bulk diffusion of Pt in Rh was studied in RPBE (remark: the same calculation in r2SCAN missed its lab check), where its diffusion activation energy Q, including any defect formation equals 3.35 eV.
antiparallel (AP) GaSe-type AlSe bilayer, stacked AbbA CbbC from bottom to top (sites lettered from the bottom, anions in capitals) was studied in r2SCAN+rVV10 (remark: not checked against measurements), where its ΔE w.r.t. AbbA BaaB stacking equals 2.72 meV per unit cell.
The reaction Al-O + NH3 → Al-NH2 + H-O of one molecule with one Al-O bond in amorphous LaAlO3 (at one 1.78 Å bond picked for a low transition state and for a low product, with the attacked Al bonded to 4 O, and the leaving O to 3 Al and 1 La at angles of 91°, 92° and 175° to the bond, in the product) was studied in r2SCAN+rVV10 (remark: a learned potential made the glass; other bonds change too), where its Al···O separation of the attacked centre and the leaving atom equals 2.33 Å, its distance from the molecule-derived N to the attacked Al site equals 1.90 Å, its separation between the incoming molecule's N and the transferred H equals 1.74 Å and its distance between the leaving-group oxygen and the transferring hydrogen equals 1.00 Å.
The reaction Si-C + HBr → Si-Br + H-C of one molecule with one Si-C bond in hydrogenated amorphous silicon carbide (a-SiC:H, 42 at.% H, Si40C44H60 cell) (at one 1.88 Å bond picked as typical, with the attacked Si bonded to 4 C, and the leaving C to 2 H and 2 Si at angles of 107°, 108° and 111° to the bond) was studied in transition-state theory on r2SCAN+rVV10 (remark: not checked against measurements; the glass is a bond-switching model; a higher saddle may lie on the way; no tunnelling or back reaction), where its log₁₀(k_0/s⁻¹) at 900 °C, with the zero-point term absorbed into the prefactor k_0 equals 12.1.